Calculated properties

Crystal, Case, Method, Remark, Result
interstitial H near the interfaces of the Hf0.5Zr0.5O2/SiO2 stack on Si(001), "1.5 Å into the amorphous Hf0.5Zr0.5O2 from interface 3, the second interface of SiO2 with Hf0.5Zr0.5O2, bonded to 1 O at charge +1, bonded to 1 Hf at charge -1", DFT (r2SCAN), one site in one model; one charge is only metastable; the same calculation in HSE06 missed its lab check, transition level above valence band of Si (+1/0) 1.82 eV; transition level above valence band of Si (0/-1) -0.79 eV
H_i close to the Si(001)–Si4O5N2 boundary, "1.9 Å from interface 2 in a-Si4O5N2, bonded to 1 N for q = +1 and to 1 Si for q = -1", DFT (r2SCAN), one site in one model; a metastable level in HSE06; its depth differs with its charge; the same calculation in HSE06 missed its lab check, transition level above valence band of Si (0/-1) 0.54 eV
near-interface Si dangling bond with three Si back-bonds at HfO2/Si(001), "0.7 Å deep in Si, interface 2, bottom Si(001)/HfO2 interface", HISS, one site in one model; the same calculation in HSE06 failed its lab check, transition level above valence band of Si (+1/0) 0.03 eV; transition level above valence band of Si (0/-1) 0.30 eV
an O vacancy near the interface of Al2O3 on Si(001), "4.3 Å into the amorphous Al2O3 from interface 1, the upper (001) face of Si against Al2O3, at a site bonded to 3 Al", HISS, one site in one model; one charge is only metastable; includes a wider rearrangement of the stack; not converged with the cell's size; a lower structure may be missing; the same calculation in HSE06 missed its lab check, transition level above valence band of Si (+2/0) 1.80 eV